Computed values

formula  space group  theory  remark  negative of the reaction energy for O2 uptake [eV per molecule]
BaSb2Te4  P2_1/c, monoclinic  HSEsol  the crystal is unstable  4.95
CuInMg2Se4  Cm, monoclinic  r2SCAN+rVV10  the crystal is unstable  7.06
As2MgNa2  P4/mbm, tetragonal  r2SCAN+rVV10  the crystal is unstable  10.78